Simulation summary

Calculations on the neutral Vac_Ge defect (next to 3 S and 3 Te) in Ge₂SSn₂Te₃ in R3m, no. 160 (32-atom cell, from the pure elements) with GGA-PBEsol yield a formation energy of 0.36 eV.
With GGA-PBEsol, we obtain for the neutral Caᵢ defect in AgCa₂ in Pnma, no. 62 (24-atom cell, Ca-rich) a formation energy of 1.51 eV.
With AM05, we obtain for the neutral Vac_Cl defect (site 1 of 2) in orthorhombic cesium lead chloride in Pnma, no. 62 (40-atom cell, from the pure elements) (remark: doubtful: it includes the strain energy of another functional's geometry) a formation energy of 3.11 eV.
Calculations on the neutral Ni_Cu defect in Al₄CuNi₃ in Pmmm, no. 47 (32-atom cell, from the pure elements) with r²SCAN+rVV10 yield a formation energy of -0.86 eV.